wurtzite GaN [P6₃mc, hexagonal], pair made of phosphorus substituting for nitrogen and the gallium self-interstitial, q = +3, point group Cs / HSE06 at r2SCAN's lattice / average P–Ga bond length over 4 bonds to the defect P: 2.265 Å